Relaxed structures from a DFT study of gaseous SbCl3(py); name: trichloro(pyridine)antimony

They can include metastable forms and fragments. An ion may have rearranged or come apart. Learned potentials proposed many of the starting structures.

The neutral form of SbCl3(py) (5 C, 3 Cl, 5 H, 1 N and 1 Sb atoms, singlet), relaxed in ωB97X-D3(BJ):
15
pbc="F F F"
Sb -1.485 -1.686 1.977
Cl -2.311 -2.512 -0.043
Cl 0.591 -2.752 1.923
Cl -2.494 -3.414 3.248
C 0.449 -0.521 -0.767
C 1.108 0.349 -1.632
C 1.069 1.717 -1.362
C 0.375 2.164 -0.239
C -0.254 1.218 0.567
N -0.215 -0.088 0.306
H 0.447 -1.602 -0.93
H 1.64 -0.044 -2.501
H 1.575 2.428 -2.021
H 0.318 3.226 0.012
H -0.813 1.517 1.461

The cation of SbCl3(py) (5 C, 3 Cl, 5 H, 1 N and 1 Sb atoms, charge +1, doublet), relaxed in ωB97X-D3(BJ):
15
pbc="F F F"
Sb -1.095 -0.043 2.473
Cl 0.943 0.484 3.555
Cl -2.789 -1.478 1.665
Cl -2.056 1.999 2.214
C -0.93 0.288 -0.525
C -0.406 0.263 -1.806
C 0.925 -0.122 -1.985
C 1.695 -0.466 -0.872
C 1.116 -0.414 0.386
N -0.17 -0.042 0.541
H -1.964 0.575 -0.327
H -1.04 0.542 -2.65
H 1.36 -0.153 -2.988
H 2.738 -0.772 -0.97
H 1.673 -0.661 1.291

The anion of SbCl3(py) (5 C, 3 Cl, 5 H, 1 N and 1 Sb atoms, charge -1, doublet), relaxed in ωB97X-D3(BJ):
15
pbc="F F F"
Sb -2.363 -2.094 1.816
Cl -2.005 -2.908 -0.38
Cl -0.334 -3.46 2.582
Cl -4.006 -0.373 0.825
C 2.017 0.116 -0.045
C 0.72 -0.394 0.043
C -0.338 0.409 -0.386
C -0.043 1.681 -0.88
C 1.29 2.09 -0.926
N 2.311 1.33 -0.521
H 2.867 -0.49 0.288
H 0.545 -1.396 0.445
H -1.373 0.056 -0.332
H -0.839 2.348 -1.221
H 1.552 3.085 -1.309

The neutral form of SbCl2(py) (5 C, 2 Cl, 5 H, 1 N and 1 Sb atoms, doublet), relaxed in ωB97X-D3(BJ):
14
pbc="F F F"
Sb 0.102 -3.189 0.719
Cl 1.58 -3.161 -1.095
Cl 0.325 -5.524 1.077
C 0.598 0.15 -0.891
C 0.465 1.524 -1.091
C -0.32 2.256 -0.201
C -0.943 1.587 0.854
C -0.75 0.212 0.968
N 0.002 -0.488 0.118
H 1.202 -0.47 -1.558
H 0.971 2.006 -1.93
H -0.446 3.335 -0.326
H -1.567 2.118 1.577
H -1.219 -0.355 1.781

The cation of SbCl2(py) (5 C, 2 Cl, 5 H, 1 N and 1 Sb atoms, charge +1, singlet), relaxed in ωB97X-D3(BJ):
14
pbc="F F F"
Sb 0.429 -2.733 0.961
Cl 2.581 -2.641 0.19
Cl -0.538 -3.559 -0.941
C 0.358 -0.253 -0.872
C 0.128 1.062 -1.242
C -0.431 1.94 -0.31
C -0.747 1.475 0.97
C -0.491 0.148 1.276
N 0.05 -0.685 0.365
H 0.793 -0.986 -1.555
H 0.387 1.391 -2.251
H -0.62 2.983 -0.579
H -1.186 2.13 1.725
H -0.715 -0.271 2.261

The anion of SbCl2(py) (5 C, 2 Cl, 5 H, 1 N and 1 Sb atoms, charge -1, singlet), relaxed in ωB97X-D3(BJ):
14
pbc="F F F"
Sb -3.907 -0.15 1.376
Cl -3.715 -0.38 -1.04
Cl -2.78 -2.247 1.91
C 0.883 1.372 -1.139
C -0.205 0.701 -0.58
C 0.044 -0.353 0.3
C 1.373 -0.681 0.573
C 2.387 0.058 -0.039
N 2.16 1.068 -0.882
H 0.719 2.205 -1.834
H -1.234 0.98 -0.821
H -0.786 -0.899 0.759
H 1.621 -1.499 1.256
H 3.441 -0.176 0.16
